compound & space group & functional & computed band gap E$_{g}$ [eV] \\
\hline
Pb3Cd3S2Se4 & P-3m1 & r2SCAN & 0.50 \\